Computed values

formula; symmetry; functional; remark; result
Zr4NiPtGe2Si2; Cm; GGA-PBEsol; -; electronic density of states near the Fermi level (within about 0.2 eV) 0.503 states/eV per atom
Sc5Pt4In; P4/mmm; PET-OMat-S (machine-learned potential); without LO-TO splitting; highest optical phonon frequency at Γ 269 cm-1